Computed values

When the Al–N complex ($\mathrm{Al_{Ga}}$–$\mathrm{N_{i}}$) in gallium nitride (charge 0, spin 1/2, about C1 symmetry) is calculated with DD-PBE0 on HSE06 geometries, the net spin on all the Al atoms is 0.01 electrons, the net spin on all the Ga atoms is 0.06 electrons and the net spin on all the N atoms is 0.93 electrons.

We ran DD-PBE0 on HSE06 geometries on H at an interstitial site in theta-alumina (charge 0, spin 1/2, about Cs symmetry) (remark: this charge is never the stable one) and found that its net spin on all the Al atoms is 0.07 electrons, its net spin on all the H atoms is 0.55 electrons and its net spin on all the O atoms is 0.38 electrons.